DFT results

Within HSE, Sr2PtNi3Ge4 (P-4m2) is found to have a density of states within about 0.4 eV of the Fermi energy of 0.403 states/eV per atom.

the V5Se4(110) surface (No. 87) (13.0 Å thin film) was studied in GGA-PBEsol, where its WF equals 3.7 eV.

Within r2SCAN+SOC, La5ZnPb3 (No. 193) is found to have a density of states within about 0.4 eV of the Fermi energy of 1.050 states/eV per atom.

V_Ga (q = 0) (site 2 of 2) in AgZn7Ga4 (No. 164) (48-atom cell, chemical potentials of the pure elements) was studied in r²SCAN (remark: doubtful: the cell may not be fully relaxed), where its energy of formation equals 0.2 eV.

Within HSE, Al_Ga (q = 0) (site 5 of 5) in Ga5AlAs3Sb3 (No. 6) (calculated in a cell of 24 atoms) is found to have a calculated widest DOS gap near the Fermi level EF of 0.370 eV and a calculated energy gap between occupied and unoccupied states of 0.370 eV.

La_Sr (10-fold site) in tristrontium silicate (No. 140) (on 1 of 12 sublattice sites) was studied in DFT-LDA (remark: doubtful), where its total magnetic moment per cell equals 0.002 μ_B and its maximum site-projected spin moment equals 0.000 μ_B.

Ag_i (q = 0) in Ag7Sn (No. 225) (calculated in a cell of 32 atoms) was studied in r²SCAN, where its largest host-atom relaxation distance equals 0.559 Å.

Re substituting for Si in A15 Mo3Si (Pm-3n) (1 in 8) was studied in MS-B86bl (remark: doubtful: it includes the strain energy of another functional's geometry), where its ΔE_sub equals 2.1 eV.

S substituting for O (2-fold site) in In6TeO12 (R-3) (4.17% S) was studied in TASK, where its strong-absorption edge at α = 10 × 10⁴ cm⁻¹ equals 4.068 eV, its reflectance at 589 nm equals 10.94 %, its n at 589 nm equals 1.989, its extinction coefficient k at 589 nm equals 0.000, its n at 193 nm equals 2.127 and its extinction coefficient k at 193 nm equals 0.479.

Within r²SCAN, an atomically thin sheet of InSb3S6 (No. 36) (number of layers: 1) is found to have a calculated electronic band gap of 1.8 eV.

PtPS (P213) was studied in r²SCAN, where its V/N equals 17 Å³/atom.

Within PET-MAD-S 1.6 (machine-learned potential), a neutral Pt-on-Mo antisite in MoPt7 (I4/mmm) (40-atom cell, Pt-rich) is found to have an energy of formation of -0.5 eV.

Within r²SCAN, Mn_Co (q = 0) (site 2 of 3) in MnCo5Ga6 (No. 71) (calculated in a cell of 24 atoms) is found to have a density of states within about 0.4 eV of the Fermi energy of 0.412 states/eV per atom, a DOS spin polarization near EF of -2.24 %, a total magnetic moment per cell of 16.66 μ_B and a maximum site-projected spin moment of 3.436 μ_B.

The (110) surface of NaLi2AsO4 (Pmn21) (8.4 Å film) was studied in HSE, where its conduction band minimum below the vacuum level equals 0.9 eV.

Within GGA-PBEsol, IrNi3 (No. 123) is found to have a lowest optical phonon frequency at Γ (imaginary shown as negative) of 129.9 cm^-1.

the Mg8Ga(001) surface (No. 139) (4.4 Å thin film) was studied in SOGGA, where its density of states within about 0.2 eV of the Fermi energy equals 0.736 states/eV per atom.